DFT results

GdCd3 [P63/mmc] | DFT (r2SCAN) | K0 61 GPa
Ho3Al11 [Immm] | DFT-PBE | K0 76 GPa